Simulation summary

compound, symmetry, functional, mean density of states in a window of roughly ±0.4 eV centred on EF [states/eV per atom]
Al3 Ir1, P6_3/mmc, DFT-LDA, 0.231